First-principles data

## monoclinic hafnium oxide (#14), Zr–Zr complex (Zr_Hf–Zr_Hf), charge -1, spin 1/2, about C1 symmetry, nucleus: O with 2 Hf at 2.11 to 2.25 Å and 2 Zr at 2.15 to 2.21 Å, 2.21 Å from the atom with the most spin
DD-PBE0 on HSE06 geometries results
isotropic hyperfine parameter a for ¹⁷O: 0.69 MHz
A_dip(¹⁷O) (A∥ = A_iso + 2A_dip): -6.15 MHz
¹⁷O nuclear quadrupole coupling e²Qq/h: 0.33 MHz
Voronoi atomic spin population ρ: 0.075 electrons